DFT results

When the Ga2AlNP2 (0 1 0) surface (space group Cm, no. 8) (7.3 Å film) is calculated with PBE, the mean NN distance is 2.048 Å, the slab thickness between the outermost nuclei is 6.221 Å and the minimum interatomic distance is 1.807 Å.